DFT results

SiOCH, modeled as methylated amorphous SiO2 with 2.8 Si-CH3 and 1.4 OH per nm², reaction O-H* + BuCCH → O-(BuCCH·H)* (BuCCH = 1-hexyne), 1.45 nm² supercell by rev-vdW-DF2//r2SCAN+rVV10 (remark: r2SCAN+rVV10 missed its lab check on barriers; one patch of a glass that a learned potential made; the slab may have a lower form) -> ETS − EIS, with the adsorbed state as initial state (IS) 1.90 eV, ΔETS (vs. separated reactants) 1.17 eV
otherwise clean silicon(001)-2×1, strained by −1.5% in-plane, reaction H* + H* → H2(g) (recombinative desorption) at neighbouring atoms of two dimers in one row (Si-H and Si-H), 2.29 nm² surface cell by rev-vdW-DF2//r2SCAN+rVV10 (remark: r2SCAN+rVV10 missed its lab check on barriers; a state with two lone dangling bonds may have a lower, spin-polarized form) -> activation energy 1.72 eV, ΔE‡_rev (adsorbed products) 0.36 eV